DFT results

- Al4In3P4As3 (R3m, rhombohedral), at 4 GPa: MS1 computed Eg (direct) 1.544 eV
- HfTi4S10 (C2/m), +0.8% biaxial strain in the (001) plane: rVV10 (remark: doubtful: the gap is so narrow that the bands may be crossed or inverted) computed Eg (direct) 0.253 eV
- ordered MgSiP1.5Sb0.5 (C2, monoclinic), cell parameters taken from Mg2Si2P3As: r2SCAN computed Eg (direct) 1.103 eV
- GaSiSb (P-3m1, trigonal): MS1 (remark: doubtful: the gap is so narrow that the bands may be crossed or inverted) computed Eg (direct) 0.024 eV